Simulation summary

With r2SCAN+rVV10, we obtain for C14H10Br2HgN4S2 [C2/c, monoclinic] a 1s orbital population per H atom (occupied states) of 0.7, a barycentre of the filled part of the H 1s band referenced to the valence band edge Ev of -6.19 eV, a 3p orbital population per S atom (occupied states) of 3.9, a barycentre of the filled part of the S 3p band referenced to the valence band edge Ev of -3.12 eV, a 4p orbital population per Br atom (occupied states) of 5.6 and a barycentre of the filled part of the Br 4p band referenced to the valence band edge Ev of -1.16 eV.
Calculations on Rb3H3P2O8 [C2/m, monoclinic] with DFT-r2SCAN yield a 2p orbital population per O atom (occupied states) of 5.1 and a barycentre of the filled part of the O 2p band referenced to the valence band edge Ev of -2.38 eV.
With r2SCAN+rVV10, we obtain for LuHCl [R-3m, rhombohedral] a 5d orbital population per Lu atom (occupied states) of 2.0, an EF-referenced center of mass of the occupied Lu 5d partial DOS of -4.90 eV, a 4f orbital population per Lu atom (occupied states) of 14, an EF-referenced center of mass of the occupied Lu 4f partial DOS of -6.44 eV, a 1s orbital population per H atom (occupied states) of 1.1 and an EF-referenced center of mass of the occupied H 1s partial DOS of -7.19 eV.
Calculations on K3ErSi2O7 [P6_3/mcm, hexagonal] with DFT-r2SCAN yield a 3p orbital population per K atom (occupied states) of 6.0, a barycentre of the filled part of the K 3p band referenced to the valence band edge Ev of -11.98 eV, a 5d orbital population per Er atom (occupied states) of 1.3, a barycentre of the filled part of the Er 5d band referenced to the valence band edge Ev of -2.76 eV, a 3p orbital population per Si atom (occupied states) of 0.9 and a barycentre of the filled part of the Si 3p band referenced to the valence band edge Ev of -3.72 eV.